First-principles data

crystal & system & theory & remark & electric quadrupole coupling constant C_Q of the O-17 nucleus [MHz] \\
\hline
InGaZnO$_{4}$ (amorphous) & O atom (bonded to 1 In and 3 Zn; 3.17 Å from the defect) at interstitial H (charge -1; as H on metal; nearest metals Zn at 1.7 Å, Zn at 1.7 Å, Ga at 2.8 Å, Zn at 3.4 Å and Ga at 3.5 Å) & HSE06 on r²SCAN geometries & such values missed their lab check; a learned potential made the glass; usually not the lowest form at this charge; includes a lasting rearrangement of the glass & 1.72 \\